RhH(PF3)4(ads) → RhH(PF3)3(ads) + PF3(ads) on RhSi(011) with Si termination, MnP structure type, axes b < a < c by rev-vdW-DF2 => breaking Rh-P bond distance at the TS 2.61 Å, abs(ν_imag) at the TS, rigid slab 88 cm^-1, q_ads(TS), net Bader charge 0.03 e, change in forward activation energy on including zero-point energy 0.02 eV
transfer of PF3 from adsorbed Rh(PF3) to the Rh(111) surface, leaving a Rh adatom by rev-vdW-DF2 => breaking Rh-P bond distance at the TS 2.81 Å, abs(ν_imag) at the TS, rigid slab 76 cm^-1, q_ads(TS), net Bader charge 0.04 e, change in forward activation energy on including zero-point energy -0.01 eV
Rh(PF3)_ads → Rh_ads + PF3_ads step on the Al/Rh-terminated RhAl(110) surface by rev-vdW-DF2 => breaking Rh-P bond distance at the TS 3.48 Å, abs(ν_imag) at the TS, rigid slab 56 cm^-1, q_ads(TS), net Bader charge -0.71 e, change in forward activation energy on including zero-point energy -0.01 eV